{"formula": "Ga4Al2PSb3As2", "sg": "P1", "xc": "PBEsol+D3(BJ)", "remark": "doubtful: it includes the strain energy of another functional's geometry", "formation energy referenced to the R3 phases of Ga4Al2PAs5 and Ga4Al2PSb5 [meV per atom]": 14.66}